6H-SiC (P6<sub>3</sub>mc), P63mc configuration 2 prior to optimization; PET-OMat-S (machine-learned potential); κ<sub>ph</sub>(300 K) perpendicular to the c axis 360.0 W/(m·K); vs experiment: thermal conductivity = 4.9 W/(cm K) (6H, in the basal plane, 298 K)